Calculated properties

1. Si vacancy near the SiO2/4H-SiC interface, with SiO2 on both polar faces, 1.3 Å into the 4H-SiC from interface 2, the C face, (000-1), of 4H-SiC against SiO2, at a site bonded to 4 C: HISS (remark: one site in one model; one charge is only metastable; the defect moves or rebonds away from this site; the same calculation in HSE06 missed its lab check) (-1/-2) charge transition level above the VBM of 4H-SiC 3.97 eV
2. Si dangling bond (backed by three C) with N in place of the Si near the interface of Al2O3 on 4H-SiC(0001), 0.9 Å into the 4H-SiC from interface 1, the Si face, (0001), of 4H-SiC against Al2O3: DFT (r2SCAN) (remark: one site in one model; one charge is only metastable; the same calculation in HSE06 missed its lab check) (+2/+1) charge transition level above the VBM of 4H-SiC -0.43 eV, (-1/-2) charge transition level above the VBM of 4H-SiC 2.65 eV